Computed values

| Compound | Space group | System | Theory | Remark | Isotropic ²⁷Al HFCC [MHz] | Axial part b of the aluminum-27 hyperfine interaction (A∥ = A_iso + 2b) [MHz] |
|---|---|---|---|---|---|---|
| α-Al2O3 | R-3c, no. 167 | N_O–V_Al, charge -1, spin 1/2, about C1 symmetry, nucleus: Al with 5 O at 1.82 to 2.02 Å and 1 N at 2.00 Å, 2.0 Å from the atom with the most spin | r²SCAN on HSE06 geometries | the isotropic part lacks core polarization | -23.7 | 1.28 |
| wurtzite AlN | P6_3mc, no. 186 | Al_i center, charge 0, spin 1/2, about Cs symmetry, nucleus: Al with 4 N at 1.89 to 2.12 Å and 1 Al at 2.48 Å, 3.0 Å from the atom with the most spin, mean of 2 alike | r²SCAN on HSE06 geometries | the isotropic part lacks core polarization | 37.1 | 8.81 |